[r2SCAN+rVV10 with HSE06 band edges] Ag2GaAlSe4 [I-4], Si on Ga's site: transition level above valence band (+1/0) = 1.86 eV, transition level below conduction band (+1/0) = 0.02 eV
[r2SCAN meta-GGA] kukharenkoite-(La) (Ba₂La(CO₃)₃F), (001) slab, BaF termination above 2 O, from the bulk band edges: ionization potential = 4.8 eV
[r2SCAN meta-GGA] Al₀.₀₄₂Sc₁.₉₅₈O₃ [No. 206], statistically disordered mixed crystal: mean nearest neighbour distances (Sc–O) = 2.12 Å, mean nearest neighbour distances (Al–O) = 1.99 Å
[HSE06 hybrid DFT] ZnPt(CN)₄(102) surface [No. 132], CN termination above CN and ZnPt, from the bulk band edges: electron affinity = 2.7 eV
[r2SCAN meta-GGA] SrCuTe0.733S0.267F [P4/nmm], random alloy: mixing energy = 8.3 meV/atom, interaction parameter = 0.169 eV per shared site, density = 5.73 g/cm³, volume above Vegard's law = 0.7 %
[r2SCAN+rVV10 with HSE06 band edges] Au₂(SeO₃)₂(SeO₄) [No. 36], Co_Au defect: unpaired electrons (charge +1) = 3, unpaired electrons (charge 0) = 2, unpaired electrons (charge -1) = 3
[r2SCAN meta-GGA] MgPdO₃(112̄0) surface [No. 161], O termination above 2 O: surface energy = 1.9 J/m2
[r2SCAN+rVV10] Cu₂O(SeO₃)₂ [No. 32]: calculated layer band gap = 0.70 eV
[r2SCAN with HSE06 band edges] Ag₂Zn₃F₈ [No. 12], Hᵢ defect: zero phonon line (hole capture at charge -1) = 2.57 eV, relaxation energy (hole capture at charge -1) = 1.02 eV, mean phonon energy (hole capture at charge -1) = 43 meV, classical barrier to nonradiative capture (hole capture at charge -1) = 0.60 eV, emission peak if radiative (hole capture at charge -1) = 1.56 eV, emission width at 300 K (hole capture at charge -1) = 0.60 eV
[r2SCAN meta-GGA] Ba₄InIr₃O₁₂(110) surface [No. 12], Ba termination above O, 2 O, BaO and 2 O: work function = 3.3 eV
[r2SCAN+rVV10] VSb₃Se₈ [No. 166]: layer thickness between outermost nuclei = 3.34 Å, layer strain when freed = -0.2 %, layer spacing in the crystal = 6.18 Å, shortest contact between layers = 3.64 Å
[HSE06 hybrid DFT] FeSO₄(100) surface [No. 62], O termination above S and 3 O, from the bulk band edges: ionization potential = 8.8 eV
[r2SCAN meta-GGA] LaBi₃Mn₄O₁₂ [No. 6]: formation energy = -2.0 eV/atom
[r2SCAN meta-GGA] LaCu₄GeP₂ [No. 129], neutral Va_Ge defect, at the Ge-rich extreme: formation energy = 0.9 eV
[r2SCAN meta-GGA] C15b Laves phase CaMgNi₄(100) surface, a half-occupied layer of Ca termination above 2 Ni: outer atoms move out from slab middle (Ca) = 0.15 Å
[r2SCAN meta-GGA] CuMg(SeO₄)₂(001) surface [No. 14], O termination above O, Se, O and O: moment within spheres of topmost atoms (Cu) = 0.58 μB
[HSE06 hybrid DFT] Cu₃NbTe₃Se(101̄1) surface [No. 160], a half-occupied layer of Cu termination above 2 Te, from the bulk band edges: ionization potential = 4.6 eV
[r2SCAN meta-GGA] Cr₀.₂₅Hf₀.₇₅N [No. 225], statistically disordered mixed crystal: formation energy = -1.6 eV/atom
[r2SCAN meta-GGA] Hf₃TiSb₂(001) surface [No. 71], Hf termination above Sb: work function = 3.3 eV
[r2SCAN meta-GGA] La₂₁Mn₈C₁₂Sb₇(110) surface [No. 225], 2 Sb termination above 2 La and 4 La: moment within spheres of topmost atoms (Mn) = 3.08 μB
[r2SCAN+rVV10] BaZnGeSe₄(110) surface [No. 40], 2 Se termination above BaZnGe, from the bulk band edges: electron affinity = 4.2 eV
[r2SCAN meta-GGA] Ca2SiO3(OH)2 [Pbca], (010) surface, ending in CaO2 over CaO: filled surface states above valence top = 0.53 eV, empty surface states below conduction bottom = 0.62 eV, tensile surface stress averaged over directions = 0.1 N/m
[r2SCAN meta-GGA] bodieite (Bi₂(SO₄)(TeO₃)₂), (310) slab, Bi termination above BiO: empty surface states below conduction bottom = 0.43 eV, tensile surface stress averaged over directions = 0.5 N/m
[r2SCAN+rVV10] MgCd₂Se₂S(100) surface [No. 36], CdSe termination above MgS: outer atoms move out from slab middle (Se) = 0.19 Å, outer atoms move out from slab middle (Cd) = -0.50 Å
[r2SCAN+rVV10] PdPt2Te6 [P-31m]: exfoliation energy = 31.3 meV/Å², exfoliation energy = 148 meV/atom, layer ionisation energy = 4.85 eV
[r2SCAN+rVV10 with HSE06 band edges] Sb4(P2Se6)3 [P21/c], N on Se's site, site 4e at 0.13 0.15 0.06, in the growth that favours it most (remark: further charges may be stable): formation energy with Fermi level in mid gap = 1.81 eV
[r2SCAN meta-GGA] Tl₄Si₅O₁₂(111̄) surface [No. 15], Tl (out of TlSi) termination above O, O, 2 O, Si (out of TlSi) and Tl: calculated gap at face = 3.38 eV
[HSE06 hybrid DFT] BaAg2Te2 [Pnma], (001) surface, ending in BaTe over Ag, from the bulk band edges: electron affinity = 2.3 eV
[r2SCAN+rVV10] In7AlAs8 [F-43m], (110) surface, ending in In3AlAs4 over As, from the bulk band edges: electron affinity = 4.8 eV
[r2SCAN with HSE06 band edges] monoclinic HfO₂, Naᵢ defect, under the most favorable growth conditions for the defect (remark: further charges may be stable): formation energy with Fermi level at valence band top (charge +1) = -1.74 eV
[r2SCAN+rVV10] chalcopyrite ZnSnSb₂(101) surface, a half-occupied layer of Sb termination above Zn, from the bulk band edges: ionization potential = 4.3 eV
[HSE06 hybrid DFT] c-In₂O₃, nearest-neighbor Ge_In–Zr_In pair: binding energy (positive if they attract) (Fermi level at the host's own trapped hole's level) = -0.29 eV, binding energy (positive if they attract) (Fermi level at mid-gap) = -0.29 eV, binding energy (positive if they attract) (Fermi level at the conduction band's bottom) = -0.29 eV, binding energy (positive if they attract) (between neutral defects) = -0.29 eV